First-principles data

crystal, space group, case, method, result
Cu2MgSnSSe3, Cm, on the lattice of Cu2CdSnSSe3, r2SCAN meta-GGA, mean distance to the nearest neighbour 2.402 Å; mean distance from the Mg site to its 4 nearest neighbours 2.576 Å
ZnSnSb2, I-42d, "+1.5% biaxial strain in the (110) plane, other dimensions held", r2SCAN meta-GGA, mean distance to the nearest neighbour 2.715 Å; shortest distance from Sn to its first shell of neighbours 2.854 Å; longest distance from Sn to its first shell of neighbours 2.864 Å
CaZnAsN, P4/nmm, in the unit cell of CaNiAsN, r2SCAN meta-GGA, mean distance to the nearest neighbour 2.040 Å; mean distance from the Zn site to its 8 nearest neighbours 2.501 Å
Nb3CuN, Pm-3m, on the lattice of Nb3AuN, r2SCAN meta-GGA, mean distance to the nearest neighbour 2.296 Å; mean distance from the Cu site to its 12 nearest neighbours 2.999 Å
MgZn3S4, P-43m, "-4.5% equibiaxial strain in (001), other strain components zero", r2SCAN meta-GGA, mean distance to the nearest neighbour 2.282 Å; shortest distance from S to its first shell of neighbours 2.273 Å; longest distance from S to its first shell of neighbours 2.345 Å
Na2YBiSe4, P2/m, in the unit cell of Na2AcBiSe4, HSE06 hybrid DFT, mean distance to the nearest neighbour 3.000 Å; mean distance from the Y site to its 6 nearest neighbours 2.936 Å
HfRu2TiO8, Cmm2, on the lattice of HfZr2TiO8, r2SCAN meta-GGA, mean distance to the nearest neighbour 1.983 Å; mean distance from the Ru site to its 6 nearest neighbours 2.056 Å
cubic Hf3N4, I-43d, "uniaxial [110] strain of +3%, laterally clamped", HSE06 hybrid DFT, mean distance to the nearest neighbour 2.177 Å; shortest distance from Hf to its first shell of neighbours 2.171 Å; longest distance from Hf to its first shell of neighbours 2.623 Å